Within DFT (PBEsol), AuPbSb [#216] (remark: doubtful) is found to have an electronic DOS in a window of about ±0.4 eV centered on the Fermi energy of 0.320 states/eV per atom. Within rMS-RPBEl, Ti2Se3Te [#187] is found to have an electronic DOS in a window of about ±0.4 eV centered on the Fermi energy of 0.555 states/eV per atom.